* Mg2ScNbN4 (P2/m), electrons: r2SCAN+SOC (remark: The undoped crystal's own electrons and holes change the coefficient by 10 μV/K or more up to 10¹⁸ per cm³ at 600 K and up to 10¹⁹ at 900 K, and the second set's often at heavier doping and lower temperature too. Those values hang on the gap, and on giving electrons and holes the same relaxation time. r2SCAN usually makes a gap too narrow. HSE06 gives these bands a gap of 1.08 eV) highest power factor over relaxation time (with a coefficient of at least 100 microvolt per K, 300 K) 3.2 ×10¹⁰ W/(m K² s), highest power factor over relaxation time (with a coefficient of at least 100 microvolt per K, 600 K) 11 ×10¹⁰ W/(m K² s), highest power factor over relaxation time (with a coefficient of at least 100 microvolt per K, 900 K) 24 ×10¹⁰ W/(m K² s)
* SbB2O4F (No. 145): r2SCAN highest polar longitudinal frequency 1171 cm-1
* HfTi2Ni4Sb4 (No. 121), temp. 300 K: r2SCAN lattice thermal conductivity within one 100 nm grain (a) 4.7 W/(m K), lattice thermal conductivity within one 100 nm grain (b) 4.7 W/(m K), lattice thermal conductivity within one 100 nm grain (c) 4.5 W/(m K)
* Ca2AgSi3 (Fmmm), electrons: r2SCAN+SOC (remark: The undoped crystal's own electrons and holes change the coefficient by 10 μV/K or more up to 10²⁰ per cm³ at 300 K, up to 10²¹ at 600 K and up to 10²¹ at 900 K, and the second set's often at heavier doping and lower temperature too. Those values hang on the overlap, and on giving electrons and holes the same relaxation time. r2SCAN can close a real gap. HSE06 gives these bands no gap) Seebeck coefficient at 900 K (doping 1e+18 per cm³) -16 μV/K, Seebeck coefficient at 900 K (doping 1e+19 per cm³) -16 μV/K, Seebeck coefficient at 900 K (doping 1e+20 per cm³) -18 μV/K, Seebeck coefficient at 900 K (doping 1e+21 per cm³) -34 μV/K
* ε-ZrH2 (No. 139): r2SCAN resistivity rise at 300 K 0.40 % per K, resistivity at 77 K 2.5 μΩ cm, resistivity of 8nm wire along best of three axes at 300 K 37 μΩ cm, current weighted mean free path at 300 K 14 nm, Drude lifetime at 300 K 23 fs, electronic thermal conductivity by Wiedemann Franz at 300 K 48 W/(m K)
* Y2NiCoO6 (No. 14): r2SCAN+U mean phonon frequency (Y) 182 cm-1, mean phonon frequency (Ni) 247 cm-1, mean phonon frequency (Co) 340 cm-1, mean phonon frequency (O) 427 cm-1
* Ni3B (Pnma): r2SCAN phonon energy below which half of the resistivity at 77 K lies 17 meV
* BaAgAs (P63/mmc), holes: r2SCAN+SOC (remark: The undoped crystal's own electrons and holes change the coefficient by 10 μV/K or more up to 10¹⁸ per cm³ at 600 K and up to 10¹⁹ at 900 K, and the second set's often at heavier doping and lower temperature too. Those values hang on the gap, and on giving electrons and holes the same relaxation time. r2SCAN usually makes a gap too narrow. HSE06 gives these bands a gap of 0.65 eV) highest power factor over relaxation time (with a coefficient of at least 100 microvolt per K, 300 K) 4.3 ×10¹⁰ W/(m K² s)
* beta-NaCaAlF6: r2SCAN (remark: signs depend on the cell's orientation) second-harmonic coefficient (d11) 0.26 pm/V
* hexagonal LaCl3 (P63/m), at 300 K: r2SCAN+rVV10 lattice thermal conductivity 2.7 W/(m K), isotopically pure lattice thermal conductivity 2.7 W/(m K), lattice thermal conductivity in 100 nm grains 2.0 W/(m K), lattice thermal diffusivity 1.8 mm²/s, isochoric heat capacity 1.49 MJ/(m³ K), heat capacity weighted anharmonic linewidth percent of frequency 2.1
* CaMgO2 (No. 62), conduction-band electrons: HSE06+SOC highest power factor over relaxation time (with a coefficient of at least 100 microvolt per K, 900 K) 15 ×10¹⁰ W/(m K² s)
* MnCo4Ga3 (Pmmm): PBEsol electron phonon coupling lambda (carriers by spin, minority) 0.075, transport electron phonon coupling (carriers by spin, minority) 0.08
* GaPSe2S2 (P1): r2SCAN+rVV10 and r2SCAN electron Frohlich coupling 1.02, electron polaron binding 32 meV, electron polaron mass 0.97 m_e, mean longitudinal polar phonon 31 meV
* Hf2NiRuSb2 (No. 122), temp. 600 K: r2SCAN lattice thermal conductivity within one 100 nm grain (a) 4.0 W/(m K), lattice thermal conductivity within one 100 nm grain (b) 4.0 W/(m K), lattice thermal conductivity within one 100 nm grain (c) 3.7 W/(m K)
* Ca4Sb2Te (No. 122), conduction-band electrons: HSE06+SOC Seebeck coefficient at 300 K (doping 1e+18 per cm³) -674 μV/K, Seebeck coefficient at 300 K (doping 1e+19 per cm³) -476 μV/K, Seebeck coefficient at 300 K (doping 1e+20 per cm³) -278 μV/K, Seebeck coefficient at 300 K (doping 1e+21 per cm³) -95 μV/K
* Sr3LaNb3O12 (No. 146): r2SCAN (remark: signs depend on the cell's orientation) ions' part of the Pockels coefficient (r11) -4.70 pm/V, ions' part of the Pockels coefficient (r33) 2.86 pm/V, ions' part of the Pockels coefficient (r51) 2.98 pm/V, ions' part of the Pockels coefficient (r22) 1.47 pm/V, ions' part of the Pockels coefficient (r13) 1.08 pm/V, ions' part of the Pockels coefficient (r41) -1.14 pm/V